First-principles data

We ran DFT-PBEsol on lithium aluminum disulfide (LiAlS2) (R3m) (lattice parameters set to LiAlSe2 values) and found that its mean electron effective mass is 0.26 m_e.